HISS gives Ti2CSb [R-3m] an average DOS within approximately ±0.2 eV of the Fermi level of 0.639 states/eV per atom and an average Fermi velocity of 4.867 10⁵ m/s.

DFT (r2SCAN) predicts that the (110) surface of Ti2RuAu [P4/mmm] (8.6 Å film) has a work function of 4.36 eV.

DFT-PBEsol gives Fe₃Co₂Ni₃ intermetallic [P4mm, tetragonal] a lowest optical phonon frequency at Γ (imaginary shown as negative) of 73.65 cm-1.

hybrid DFT (HSE06) predicts that Cu2Al2STe3 [C2] has a calculated band-gap energy of 2.10 eV.

PET-OMAD-S (machine-learned potential) gives the strontium lanthanum iridium silicide SrLa₂Ir₆Si₆ [Fmmm, orthorhombic] a formation energy of -1.02 eV atom⁻¹.

DFT (r2SCAN) predicts that HgSn₃SbP [P2₁/m, monoclinic] has an average DOS within approximately ±0.4 eV of the Fermi level of 0.355 states/eV per atom.

HSE12 predicts that a (001)-oriented surface of IrNi₂ intermetallic [I4/mmm, tetragonal] (5.1-Å-thick slab) (remark: doubtful) has an average DOS within approximately ±0.2 eV of the Fermi level of 1.082 states/eV per atom.

DFT (r2SCAN) predicts that BaMgAu [P-6m2] has a cell length a of 4.768 Å and a lattice parameter c of 4.804 Å.

DFT-PBEsol gives a (0001)-oriented surface of ZrZn₃ intermetallic [P6₃/mmc, hexagonal] (10.8-Å-thick slab) a surface energy σ of 1.64 J m⁻².

HSE06+D3(BJ) predicts that a neutral H interstitial defect in cadmium tin sulfide CdSnS₂ [P4/mmm, tetragonal] (32-site supercell, all Δμ = 0 relative to the elemental phases) (remark: doubtful: it includes the strain energy of another functional's geometry) has a ΔEf of 0.96 eV.

DFT (r2SCAN) predicts that the calcium platinum oxide Ca₂PtO₄ [Pbam, orthorhombic] has a conduction-band effective mass of 1.02 m_0.

r2SCAN-L predicts that substitutional Hf on the Zr site in zirconium iron aluminum silicide Zr₃FeAl₃Si₂ [P6̄2m, hexagonal] (dopant: Hf, 16.7%) has an average DOS within approximately ±0.4 eV of the Fermi level of 0.619 states/eV per atom.

r2SCAN+SOC predicts that a (112̄0)-oriented surface of AuAgCuIn intermetallic [P3m1, trigonal] (6.0-Å-thick slab) has a work function of 4.49 eV.

BEEF-vdW predicts that Mg₆Si₂N [Fm3̄m, cubic] has a volume of 17.0 Å3/atom.

HISS+SOC predicts that the (010) surface of KLi2Sb [Pmmn] (14.0 Å film) has a calculated band-gap energy of 1.69 eV.

DFT (r2SCAN) predicts that the (010) surface of Ga2SeTe2 [Cc] (10.5 Å film) has an electron affinity of 4.30 eV.

DFT (r2SCAN) predicts that the (110) surface of Ag4Cu3 [C2/m] (10.9 Å film) has an average DOS within approximately ±0.2 eV of the Fermi level of 0.284 states/eV per atom.

rVV10 predicts that neutral Te on the W site in NbWS₃Te [Pm, monoclinic] (periodic cell with 36 atoms) has an average DOS within approximately ±0.4 eV of the Fermi level of 0.456 states/eV per atom.

DFT (r2SCAN) gives a thin film exposing the (001) face of rhodium antimonide RhSb (~10 Å thick) (remark: doubtful) an average DOS within approximately ±0.2 eV of the Fermi level of 0.380 states/eV per atom.

DFT (r2SCAN) gives Se substituting for Sb (site 2 of 2) in In3AlAs2Sb2 [P3m1] (1 in 8) a cell length a of 4.387 Å, a lattice parameter c of 14.47 Å, a mean distance between the dopant and its 4 nearest neighbours of 2.760 Å and a ΔV_atom/V_atom of -0.451 %.

DFT (r2SCAN) gives a neutral Co-on-Sn antisite in La4CoSnBi [P21/m] (28-atom cell) an average outward movement of the atoms coordinating the defect site of -0.081 Å and a max. displacement of host atoms of 0.569 Å.

DFT (r2SCAN) gives a neutral Hf vacancy in hafnium zirconium nitride Hf₆Zr₂N [Fm3̄m, cubic] (periodic cell with 36 atoms) an average DOS within approximately ±0.4 eV of the Fermi level of 0.985 states/eV per atom.

hybrid DFT (HSE06) gives Zr substituting for Pt in VPt3 [Pm-3m] (1 in 24) an average DOS within approximately ±0.4 eV of the Fermi level of 0.375 states/eV per atom, a spin polarisation near the Fermi level of 26.17 %, a net magnetic moment of the simulation cell (spin only) of 13.71 μB and a largest local magnetic moment (spin contribution) of 1.920 μB.

r2SCAN+rVV10 gives a (101̄1)-oriented surface of Fe₄Ni intermetallic [R3̄m, rhombohedral] (8.4-Å-thick slab) a calculated band-gap energy of 0.00 eV.